CHCHCHCHCHCHCHC* fragmentation step giving CHCHCHCH* + CHCHCHC* on a θ-CuAl2(001) slab terminated by Al
functional: harmonic transition-state theory on r²SCAN+rVV10//rev-vdW-DF2
remark: the same calculation in rev-vdW-DF2 missed its lab check on barriers
log10(kf/s⁻¹) at 200 °C: -2.1
log10(kf/s⁻¹) at 300 °C: 0.6
log10(kf/s⁻¹) at 400 °C: 2.6
log10 of the backward rate constant in site⁻¹ s⁻¹ at 300 °C and unit coverages: 2.9

the reaction SiHCl* → SiCl* + H* on Si-terminated MnP-type RhSi(011) (axes b < a < c)
functional: harmonic transition-state theory on optB88-vdW//rev-vdW-DF2
remark: the same calculation in rev-vdW-DF2 missed its lab check on barriers
log10(kf/s⁻¹) at 200 °C: 7.6
log10(kf/s⁻¹) at 300 °C: 8.6
log10(kf/s⁻¹) at 400 °C: 9.3
log10 of the backward rate constant in site⁻¹ s⁻¹ at 300 °C and unit coverages: 8.8